Compound & Symmetry & Case & Method & Remark & Result \\
\hline
Ga$_{5}$Rh$_{2}$ & C2/c, #15 & - & r2SCAN meta-GGA & - & N(E) within ~0.4 eV of E$_{F}$ 0.215 states/eV per atom \\
N2S3Cl2 & - & sheet & DFT (PBEsol) & doubtful & ionization energy 6.13 eV \\
CuO$_{8}$P$_{2}$Sr$_{2}$(001) slab & C2/m, #12 & t$_{film}$ = 6.3 Å & r2SCAN+D3(BJ)-ATM & not the ground state; doubtful: it includes the strain energy of another functional's geometry & surface energy σ 0.51 J/m2 \\
SnTi$_{3}$ & Pm$\bar{3}$m, #221 & Zn dopant on a Sn site, 12.5% Zn doping & HSE06 hybrid DFT & - & N(E) within ~0.4 eV of E$_{F}$ 0.908 states/eV per atom \\
Al$_{5}$Co$_{4}$Ta & P4/mmm, #123 & - & r2SCAN meta-GGA & - & formation energy -0.49 eV per atom \\
HgTm(110) slab & Pm$\bar{3}$m, #221 & t$_{film}$ = 10.4 Å & DFT (PBEsol) & - & net spin moment 0.64 μ_B/atom \\
Ti3Nb13 & Amm2 & - & r2SCAN meta-GGA & - & N(E) within ~0.4 eV of E$_{F}$ 1.444 states/eV per atom \\
Al$_{2}$Ge$_{2}$O$_{7}$(001) slab & C2/c, #15 & t$_{film}$ = 9.1 Å & DFT (PBEsol) & - & ionization energy 7.97 eV \\
AgCl$_{3}$Co & Cmc2$_{1}$, #36 & - & PET-OMat-S+D3(BJ) (machine-learned potential) & not the ground state & formation energy -0.71 eV per atom \\
Fe2PdNi6 & C2/m & - & DFT-LDA & - & N(E) within ~0.2 eV of E$_{F}$ 1.053 states/eV per atom; spin polarisation in the vicinity of the Fermi level -66.48 %; max. atomic spin moment m$_{s}$ 2.806 μ_B \\
ordered Sn$_{0.4}$Ge$_{0.6}$Te & R3m, #160 & - & HSE06 hybrid DFT & - & calculated largest spacing between adjacent energy levels near the Fermi level 0.632 eV; calculated HOMO-LUMO gap 0.632 eV \\
Pt$_{2}$Si & P31m, #157 & Zn dopant on a Pt site (11-fold site), sublattice concentration 1/18 & HSE06 hybrid DFT & - & N(E) within ~0.4 eV of E$_{F}$ 0.110 states/eV per atom \\